Within HSE06, a (110)-oriented NbRhSb surface (space group F-43m, cubic) (8.7 Å film) is found to have a magnetic moment of 0.00 μB/atom.
Within HSE06, a (11-20)-oriented SrCrF6 surface (space group R-3m, rhombohedral) (10.7 Å film) (remark: doubtful) is found to have a magnetic moment of 0.08 μB/atom.
Cr3MoFe2 (space group Amm2, orthorhombic) was studied in PBEsol, where its magnetic moment equals 0.65 μB/atom.
A (10-11)-oriented film of FeSn (about 8 Å thick, with Ge for the outermost Sn) was studied in r²SCAN, where its magnetic moment equals 1.29 μB/atom.
In experiments on CoPd (phase not stated), the saturation moment per atom is 1.16 μB. Within r²SCAN, CoPd (space group P-6m2, hexagonal) is found to have a magnetic moment of 1.13 μB/atom.
TiRh2Co (space group C2/m, monoclinic) was studied in GAM, where its magnetic moment equals 0.58 μB/atom.
Within r2SCAN+rVV10, Fe3PtNi3 (space group I4mm, tetragonal) is found to have a magnetic moment of 1.64 μB/atom.
a (010)-oriented CoPt3Ni3 surface (space group Imm2, orthorhombic) (7.2 Å film) was studied in PBEsol, where its magnetic moment equals 0.73 μB/atom.
Within HSE06, Na2MoWIn4F12 (space group I4/mmm) (remark: doubtful: a missing or small moment may come from starting with too little spin, or none) is found to have a magnetic moment of 0.10 μB/atom.
Within PBEsol+SOC, Mn2FeAs (space group F-43m, cubic) is found to have a magnetic moment of 0.75 μB/atom.
MnInSn (space group P4/mbm, tetragonal) was studied in r²SCAN, where its magnetic moment equals 0.90 μB/atom.
Within r²SCAN, a (101)-oriented FeBi2 surface (space group I4/mcm, tetragonal) (4.4 Å film) is found to have a magnetic moment of 0.98 μB/atom.
A (0001)-oriented film of Mn2Ga2Sn (about 15 Å thick (on the ordered crystal's own axes), with Pb for the outermost Ga) was studied in WC, where its magnetic moment equals 1.01 μB/atom.
a (100)-oriented TlFeS2 surface (space group C2/m, monoclinic) (5.0 Å film) was studied in HSE06, where its magnetic moment equals 0.75 μB/atom.
VSnSe4 (space group C2/m) was studied in r²SCAN, where its magnetic moment equals 0.18 μB/atom.
Within LDA, a (101)-oriented BaSr2Fe2O6 surface (space group I4/mmm, tetragonal) (3.8 Å film) (remark: not the ground state) is found to have a magnetic moment of 0.90 μB/atom.